DFT results

Calculations on gaseous SiCl4(PMe3)⁻ (doublet, anion of: tetrachloro(trimethylphosphine)silicon) with ωB97X-D3(BJ) yield a shortest distance from the central silicon atom to a ligand chlorine atom of 2.144 Å, a maximum centre-to-ligand Si–Cl distance of 2.321 Å, a Si–P distance of 2.480 Å, a smallest Cl–Si–Cl bond angle of 95 degrees, a largest Cl–Si–Cl bond angle of 164 degrees and a smallest angle subtended at silicon by its chlorine and phosphorus neighbours of 83 degrees. With PBE0-D3(BJ), we obtain for gaseous SiCl3(OCH2CF3) a shortest center-to-ligand Si-Cl distance of 2.011 Å, a maximum Si-Cl distance between the central atom and its ligands of 2.029 Å, a Si-O internuclear separation (center-ligand) of 1.616 Å, an intrinsic atomic orbital partial charge on the central silicon of 1.32 e and an atoms-in-molecules (AIM) charge of the central Si atom of 3.06 e. With ωB97X-D3(BJ), we obtain for gaseous SiCl2(NHMe2)⁻ (doublet, in loosely held pieces, anion of: dichloro(dimethylamine)silicon) a shortest silicon–chlorine distance of 2.170 Å and a Si–N distance of 1.953 Å. With ωB97X-D3(BJ), we obtain for gaseous SiCl2(C2H4)⁻ (doublet, rearranged, anion of: dichloro(ethylene)silicon) a shortest silicon–chlorine distance of 2.208 Å and a shortest silicon–carbon distance of 1.975 Å. With ωB97X-D3(BJ), we obtain for gaseous SiCl3(NHtBu)⁻ (doublet, anion of: (tert-butylamino)trichlorosilane) a shortest distance from the central silicon atom to a ligand chlorine atom of 2.142 Å, a maximum centre-to-ligand Si–Cl distance of 2.311 Å, a Si–N distance of 1.729 Å, a smallest Cl–Si–Cl bond angle of 97 degrees, a largest Cl–Si–Cl bond angle of 158 degrees and a smallest angle subtended at silicon by its chlorine and nitrogen neighbours of 91 degrees. With ωB97X-D3(BJ), we obtain for gaseous SiCl3(OMe) (name: trichloro(methoxy)silane) a shortest distance from the central silicon atom to a ligand chlorine atom of 2.015 Å, a maximum centre-to-ligand Si–Cl distance of 2.030 Å, a Si–O distance of 1.610 Å, a smallest Cl–Si–Cl bond angle of 108 degrees, a largest Cl–Si–Cl bond angle of 110 degrees and a smallest angle subtended at silicon by its chlorine and oxygen neighbours of 108 degrees. Calculations on gaseous SiCl3(OiPr) (name: trichloro(isopropoxy)silane) with ωB97X-D3(BJ) yield a shortest distance from the central silicon atom to a ligand chlorine atom of 2.016 Å, a maximum centre-to-ligand Si–Cl distance of 2.032 Å, a Si–O distance of 1.606 Å, a smallest Cl–Si–Cl bond angle of 107 degrees, a largest Cl–Si–Cl bond angle of 110 degrees and a smallest angle subtended at silicon by its chlorine and oxygen neighbours of 108 degrees.